Simulation summary

Hf3NbRu2 (I-4m2) by HISS => calculated band gap Eg 0.00 eV
C1 Ge1 Si10 (P3m1, #156) by LDA => volume per atom 18.1 Å^3/atom
Al1 Ge1 Ru4 Zn2 (P4/mmm, #123) by SevenNet-l3i5 (machine-learned potential) => volume per atom 13.8 Å^3/atom
ordered SrZnGe0.5Sn0.5 (P-6m2, #187) by MACE-MPA-0 (machine-learned potential) => min. optical phonon freq. at Γ (imag. as negative) 44.04 cm-1